First-principles data

FeLiP (P4/nmm), uniaxial strain ε = -1.5% along [001] | DFT (r2SCAN) | computed E_gap: 0.00 eV
MgZnO2 (Cmmm) | DFT (PBEsol) | computed E_gap: 1.90 eV [measured: Mg0.5Zn0.5O (alloy): band gap = 4.5 eV (film)]
GeHf2O6 (C2) | RPBE | computed E_gap: 4.58 eV
SnMoS4, sheet, with the lattice vectors of ZrSnS4 | DFT (PBEsol) | computed E_gap: 0.00 eV
ordered GaP0.75As0.25 (Pmm2) | hybrid DFT (HSE06) | computed E_gap: 1.99 eV [measured: GaP0.75As0.25 (alloy, F-43m): band gap = 2.12 eV (300 K, indirect, single-crystal epitaxial film, optical measurement)]
Ga4SeS5, sheet | PBEsol0 | computed E_gap: 3.72 eV
ordered Ge0.5Si0.5O2 (P63), -1.5% biaxial strain parallel to (0001) | HSEsol | computed E_gap: 6.11 eV
PbRb2GeO4 (C2), with the lattice vectors of Cs2PbGeO4 | DFT (LDA) | computed E_gap: 2.44 eV
MoTe2 (molybdenum ditelluride), sheet, ε_biax = -1% in plane | DFT (r2SCAN) | computed E_gap: 1.21 eV
InAlN2 (P3m1) | PBE0 | computed E_gap: 2.78 eV [measured: Al0.5In0.5N (alloy, wurtzite, P63mc): optical gap = 2.56 eV (film, sputtered on sapphire, degenerate n-type 10^20-10^21 cm-3, Burstein-Moss shifted)]
ordered PbS0.5Se0.25Te0.25 (Cmmm) | LAK | computed E_gap: 0.54 eV
HfN (hafnium nitride) (Fm-3m), with the lattice vectors of NbN | DFT (PBEsol) | computed E_gap: 0.00 eV [measured: unstrained HfN (Fm-3m): band gap = 0 eV (a metal, no gap)]